Crystal	Symmetry	Method	Formation energy [eV/atom]
GaAlInP$_{3}$ (gallium aluminum indium phosphide)	No. 1	PET-OMAD-S+D3(BJ) (machine-learned potential)	-0.33